Simulation summary

rhombohedral La8Ge3Se5 (R-3m, no. 166), chlorine at the selenium position (site 1 of 3), 1 in 10 | HSE06 hybrid DFT | ΔE_sub 0.8 eV
tetragonal VCuAl (P4/nmm, no. 129), zirconium at the vanadium position, 1 in 8 | r2SCAN meta-GGA | ΔE_sub 1.2 eV
L12 Pd3Sn (Pm-3m), Ca substituting for Pd, 1 in 24 | PET-MAD-S 1.6+D3(BJ) (machine-learned potential) | ΔE_sub -0.1 eV
Mn5Si3-type Y5Si3, arsenic at the silicon position, 1 in 12 | DFT (PBEsol) | ΔE_sub -1.3 eV
orthorhombic KAuSe (Cmcm, no. 63), magnesium at the gold position, 1 in 8 | mBEEF (remark: doubtful: it includes the strain energy of another functional's geometry) | ΔE_sub 0.4 eV
half-Heusler TiPtGe (F-43m, no. 216), molybdenum at the germanium position, 1 in 8 | DFT (PBEsol) | ΔE_sub 4.5 eV
monoclinic Ru2As3P (Pm, no. 6), bismuth at the phosphorus position, 1 in 4 | TM (remark: doubtful: it includes the strain energy of another functional's geometry) | ΔE_sub 1.7 eV
tetragonal MoIrO6 (P4/mnc, no. 128), platinum at the iridium position, 1 in 4 | DFT (PBEsol) (remark: doubtful) | ΔE_sub 2.1 eV
LaFBrI (R3m), Cl substituting for I, 1 in 7 | r²SCAN+D4 | ΔE_sub -1.0 eV
trigonal potassium hexafluoropalladate(IV) (P-3m1, no. 164), copper at the palladium position, 1 in 6 | HSE06 hybrid DFT (remark: doubtful: it includes the strain energy of another functional's geometry) | ΔE_sub 2.3 eV
L12 TiIr3 (Pm-3m, no. 221), lanthanum at the titanium position, 1 in 8 | OFR2 | ΔE_sub 3.0 eV
tetragonal tungsten trioxide (P4/ncc, no. 130), iridium at the tungsten position, 1 in 8 | AM05 (remark: doubtful: it includes the strain energy of another functional's geometry) | ΔE_sub 7.2 eV